DFT results

At the DFT-PBEsol level, orthorhombic Co₄NbTi in Pmma shows a d_max from Nb to its first coordination shell of 2.891 Å.
At the DFT (r2SCAN) level, monoclinic VNb₃TaN₅ in Cm (-1.2% biaxial strain parallel to (001)) shows a d_max from Nb to its first coordination shell of 2.269 Å and an out-of-plane strain normal to (001) of 0.725 %.
At the DFT (r2SCAN) level, monoclinic NbHfNO₃ in P2₁ (-1% biaxial strain parallel to (001)) shows a d_max from Nb to its first coordination shell of 2.208 Å and an out-of-plane strain normal to (001) of 0.771 %.
At the DFT-PBEsol level, TiNb2CN2 in Imm2 (+2.25% uniaxial strain along [001]) shows a d_max from Nb to its first coordination shell of 2.242 Å and a mean transverse normal strain of -0.609 %.